Calculated properties

r²SCAN+rVV10 run on CsAg2PSe4 (I222) finished: electron effective mass mn* (density of states) = 0.90 m_e, effective density of states in the conduction band at 300 K = 2.2e+19 cm^-3, E_CB2 − E_CB1 = 1.29 eV, effective mass of a hole (m*h) = 0.46 m_e, density-of-states mass md* for holes = 0.45 m_e, effective valence band density of states (300 K) = 7.7e+18 cm^-3
r2SCAN run on Sr3Ca2Cu (Immm) finished: electric field gradient (EFG) Vzz at calcium nuclei = 0.65 ×10²¹ V/m², EFG asymmetry parameter η at the Ca site = 0.52, absolute value of the nuclear quadrupole coupling constant of calcium = 0.638 MHz, highest-frequency Ca NQR line = 0.133 MHz, electric field gradient (EFG) Vzz at copper nuclei = -1.09 ×10²¹ V/m², EFG asymmetry parameter η at the Cu site = 0.96